DFT results

DD-RSH-CAM predicts that a chlorine atom occupying a tellurium lattice site in CdMg3Te4 (space group P-43m) (chemically ordered alloy) has a closest chlorine–magnesium distance, charge state +1 of 2.58 Å, a displacement of Cl from the lattice site in charge state +1 of 0.35 Å, a closest chlorine–magnesium distance, charge state -1 of 2.37 Å and a displacement of Cl from the lattice site in charge state -1 of 1.14 Å.